First-principles data

We ran rev-vdW-DF2//r²SCAN+rVV10 on the reaction HfCpCl3 → C5H4Cl3Hf* + H* (by C-H scission; HfCpCl3 = trichloro(cyclopentadienyl)hafnium) at a full inhibitor layer of acetic acid (bound by AcOH → C2H3O2* + ½ H2; 7.6 per nm²), less one molecule per cell, on bare Ru(0001) (1.57 nm² cell) (remark: not checked against measurements) and found that its ΔE‡ relative to the separated reactants is 1.39 eV, its reaction barrier from the adsorbed state is 1.73 eV, its ΔETS, inhibited minus uninhibited surface, each at its best site is 3.37 eV and its energy change of reaction from isolated reactants to adsorbed products is 1.16 eV.
When the reaction Ru(tmm)(CO)3 → Ru(tmm)(CO)2* + CO (Ru(tmm)(CO)3 = tricarbonyl(trimethylenemethane)ruthenium) at a full inhibitor layer of (3-aminopropyl)triethoxysilane (bound by APTES + H* → SiC7H18NO2* + C2H6O; 1.4 per nm²), less one molecule per cell, on non-crystalline SiO2 with 4.1 surface OH groups per square nanometer (1.45 nm² cell) is calculated with r²SCAN+rVV10 (remark: not checked against measurements; one patch of a glass that a learned potential made; the slab has a lower form), the ΔE‡ relative to the separated reactants is 1.03 eV, the reaction barrier from the adsorbed state is 1.81 eV, the ΔETS, inhibited minus uninhibited surface, each at its best site is -0.01 eV, the energy change of reaction from isolated reactants to adsorbed products is 0.70 eV and the energy of the separated products relative to the separated reactants is 1.08 eV.
When the reaction WF6 → WF5* + F* on clean (110) facet of Mo (1.12 nm² cell) is calculated with RPBE//r²SCAN+rVV10 (remark: r2SCAN+rVV10 missed its lab check on barriers; a higher saddle may lie on the way; a lower path may exist), the ΔE‡ relative to the separated reactants is -0.13 eV.
When the reaction [C4H9S]* + Ru(EtCp)2 → EtCp* + [C4H9S]Ru(EtCp) (Ru(EtCp)2 = bis(ethylcyclopentadienyl)ruthenium) at a full inhibitor layer of butanethiol (bound by BuSH + OH* → C4H9S* + H2O; 2.7 per nm²) on amorphous TiO2 with 4.1 OH per nm² (1.46 nm² cell) is calculated with optB88-vdW//r²SCAN+rVV10 (remark: not checked against measurements; from a constrained structure, not a true saddle; one patch of a glass that a learned potential made; the constraint may raise the top; the products lie above the transition state), the ΔE‡ relative to the separated reactants is 0.79 eV.
We ran r²SCAN+rVV10 on the reaction P-O + HCl → P-Cl + H-O of one molecule with one P-O bond in phosphosilicate glass with one P to eight Si (modelled as Si32P4O74) (at one 1.57 Å bond picked as typical, with the attacked P bonded to 4 O, and the leaving O to 1 P and 1 Si at an angle of 134° to the bond) (remark: barely checked against measurements; the glass is a bond-switching model; probably about 0.2 eV too low, to judge by coupled cluster on molecules) and found that its transition-state energy relative to the gas-phase molecule and pristine glass is 2.15 eV and its ΔE‡ relative to the molecule's lowest minimum beside the bond is 2.59 eV.
When the reaction Hf(NMe2)4 → HfC8H24N4(H)* (in which the surface's O-H bond parts, with what it took from the surface in brackets; Hf(NMe2)4 = tetrakis(dimethylamido)hafnium) at a full inhibitor layer of ethanol (bound by EtOH + OH* → C2H5O* + H2O; 5.9 per nm²) on non-crystalline HfO2 with 6.7 surface OH groups per square nanometer (1.19 nm² cell) is calculated with r²SCAN+rVV10 (remark: not checked against measurements; one patch of a glass that a learned potential made), the ΔE‡ relative to the separated reactants is 1.40 eV, the reaction barrier from the adsorbed state is 2.24 eV and the ΔETS, inhibited minus uninhibited surface, each at its best site is 3.85 eV.
When the reaction HfCp(NMe2)3 → C11H22HfN3* + H* (by C-H scission; HfCp(NMe2)3 = (cyclopentadienyl)tris(dimethylamido)hafnium) at a full inhibitor layer of trimethoxy(phenyl)silane (bound by SiPh(OMe)3 → SiC9H13O3* + ½ H2; 1.3 per nm²) on clean (110) facet of W (1.48 nm² cell) is calculated with r²SCAN+rVV10 (remark: not checked against measurements), the ΔE‡ relative to the separated reactants is -0.33 eV, the reaction barrier from the adsorbed state is 0.85 eV and the ΔETS, inhibited minus uninhibited surface, each at its best site is 2.88 eV.
When the reaction Ru(tmm)(CO)3 → Ru(tmm)(CO)2* + CO (Ru(tmm)(CO)3 = tricarbonyl(trimethylenemethane)ruthenium) at a full inhibitor layer of 2,2,6,6-tetramethyl-3,5-heptanedione (enol) (bound by Hthd + NH2* → C11H19O2* + NH3; 1.7 per nm²), less one molecule per cell, on a-Si3N4 with 4.3 NH2/nm² and 4.3 NH/nm² (1.16 nm² cell) is calculated with rev-vdW-DF2//r²SCAN+rVV10 (remark: not checked against measurements; its edge-sharing tetrahedra may be unusually reactive; one patch of a glass that a learned potential made; the reference layer relaxed to a lower form; the slab has a lower form), the ΔE‡ relative to the separated reactants is 1.25 eV, the reaction barrier from the adsorbed state is 1.88 eV, the ΔETS, inhibited minus uninhibited surface, each at its best site is 0.27 eV, the energy change of reaction from isolated reactants to adsorbed products is 0.75 eV and the energy of the separated products relative to the separated reactants is 0.99 eV.
When the reaction O-H* + MoCl5 → O-MoCl4* + HCl at a full inhibitor layer of pyrrole (bound by pyrrole + OH* → C4H4N* + H2O; 2.7 per nm²) on non-crystalline Al2O3 with 7.2 surface OH groups per square nanometer (1.11 nm² cell) is calculated with optB88-vdW//r²SCAN+rVV10 (remark: not checked against measurements; from a constrained structure, not a true saddle; one patch of a glass that a learned potential made; the slab has a lower form; the true top may be higher), the ΔE‡ relative to the separated reactants is -1.17 eV, the reaction barrier from the adsorbed state is 0.37 eV and the ΔETS, inhibited minus uninhibited surface, each at its best site is 0.06 eV.
We ran rev-vdW-DF2 on r²SCAN+rVV10 geometries on the reaction Si-O + CH3OH → Si-OCH3 + H-O of one molecule with one Si-O bond in organosilicate glass (SiCOH) with two methyl groups to three Si (modelled as Si27C18O45H54) (at one 1.62 Å bond picked as typical, with the attacked Si bonded to 4 O, and the leaving O to 2 Si at an angle of 145° to the bond) (remark: barely checked against measurements; the glass is a bond-switching model; probably about 0.2 eV too low, to judge by coupled cluster on molecules) and found that its transition-state energy relative to the gas-phase molecule and pristine glass is 1.25 eV and its ΔE‡ relative to the molecule's lowest minimum beside the bond is 1.73 eV.
We ran optB88-vdW//r²SCAN+rVV10 on the reaction C6H13S* + H2 → HexSH + H* at a full inhibitor layer of hexanethiol (bound by HexSH → C6H13S* + ½ H2; 6.1 per nm²) on bare Cu(111) (1.48 nm² cell) (remark: r2SCAN+rVV10 missed its lab check on layers' densities and losses; a higher saddle may lie on the way) and found that its ΔE‡ relative to the separated reactants is 1.22 eV and its max ΔE‡ from a minimum on the path is 0.85 eV.
We ran PBE0-D3(BJ) on r²SCAN+rVV10 geometries on the reaction Si-C + HF → Si-F + H-C of one molecule with one Si-C bond in amorphous Si46N32C26H28 (SiCN:H, [H] = 21 at.%) (lowest found in a search over such bonds) (remark: barely checked against measurements; the glass is a bond-switching model; this glass's gap and easiest reactions may be those of defects; probably about 0.2 eV too low, to judge by coupled cluster on molecules) and found that its transition-state energy relative to the gas-phase molecule and pristine glass is 0.30 eV.
When the reaction [C6H13S]* + MoO2Cl2 → Cl* + [C6H13S]MoO2Cl at a full inhibitor layer of hexanethiol (bound by HexSH → C6H13S* + ½ H2; 5.6 per nm²) on clean TiN (100) facet (1.78 nm² cell) is calculated with rev-vdW-DF2//r²SCAN+rVV10 (remark: not checked against measurements; from a constrained structure, not a true saddle; the top may be a constrained point on the way into the layer), the ΔE‡ relative to the separated reactants is 1.73 eV.
When the reaction Si-H + H2O → Si-OH + H2 of one molecule with one Si-H bond in amorphous Si36N22C28H54 (SiCN:H, [H] = 39 at.%) (at one 1.5 Å bond picked for a low transition state, with the attacked Si bonded to 1 H, 1 N and 2 C, and the leaving H to 1 Si) is calculated with r²SCAN+rVV10 (remark: barely checked against measurements; the glass is a bond-switching model; probably about 0.2 eV too low, to judge by coupled cluster on molecules), the transition-state energy relative to the gas-phase molecule and pristine glass is 1.18 eV and the ΔE‡ relative to the molecule's lowest minimum beside the bond is 1.65 eV.
When the reaction [C4H10O3P]H* + Ru(EtCp)2 → [C4H10O3P]Ru(EtCp)* + EtCpH (Ru(EtCp)2 = bis(ethylcyclopentadienyl)ruthenium) at a full inhibitor layer of butylphosphonic acid (bound by BuPO3H2 + OH* → PC4H10O3* + H2O; 4.5 per nm²), less one molecule per cell, on hydroxylated monoclinic ZrO2(-111), with 4.5 bridging OH per nm² (1.33 nm² cell) is calculated with rev-vdW-DF2//r²SCAN+rVV10 (remark: not checked against measurements; from a constrained structure, not a true saddle; the reference layer relaxed to a lower form), the ΔE‡ relative to the separated reactants is 2.05 eV and the reaction barrier from the adsorbed state is 2.94 eV.
When the reaction Si-O + H2 → Si-H + H-O of one molecule with one Si-O bond in BPSG with an atomic ratio B:P:Si = 3:2:14 (modeled as Si28B6P4O75) (at one 1.6 Å bond picked for a low transition state, with the attacked Si bonded to 4 O, and the leaving O to 2 Si at an angle of 149° to the bond) is calculated with rev-vdW-DF2 on r²SCAN+rVV10 geometries (remark: barely checked against measurements; the glass is a bond-switching model; other bonds change too; probably about 0.2 eV too low, to judge by coupled cluster on molecules; a higher saddle may lie on the way), the transition-state energy relative to the gas-phase molecule and pristine glass is 1.60 eV and the ΔE‡ relative to the molecule's lowest minimum beside the bond is 1.42 eV.
We ran r²SCAN+rVV10 on the reaction O-H* + MoCl5 → O-MoCl4* + HCl at a full inhibitor layer of butylphosphonic acid (bound by BuPO3H2 + OH* → PC4H10O3* + H2O; 1.4 per nm²), less one molecule per cell, on native oxide of tungsten, modeled as amorphous WO3 with 4.1 OH per nm² (1.46 nm² cell) (remark: not checked against measurements; one patch of a glass that a learned potential made) and found that its ΔE‡ relative to the separated reactants is -0.36 eV, its reaction barrier from the adsorbed state is 0.66 eV, its ΔETS, inhibited minus uninhibited surface, each at its best site is -0.16 eV, its energy change of reaction from isolated reactants to adsorbed products is -0.92 eV and its energy of the separated products relative to the separated reactants is -0.58 eV.
When the reaction [C2H5O]* + Ru(tmm)(CO)3 → [C2H5O]Ru(tmm)(CO)2* + CO (Ru(tmm)(CO)3 = tricarbonyl(trimethylenemethane)ruthenium) at a full inhibitor layer of ethanol (bound by EtOH + OH* → C2H5O* + H2O; 4.7 per nm²), less one molecule per cell, on amorphous Ta2O5 with 4.7 OH per nm² (1.27 nm² cell) is calculated with optB88-vdW//r²SCAN+rVV10 (remark: not checked against measurements; an unconfirmed saddle; one patch of a glass that a learned potential made; the slab has a lower form), the ΔE‡ relative to the separated reactants is 1.00 eV and the reaction barrier from the adsorbed state is 1.80 eV.